Fe2TlCsI8 (space group P-3) by r2SCAN+U+rVV10 => largest magnetic moment from the spin density integrated over an atomic sphere 3.82 Bohr magnetons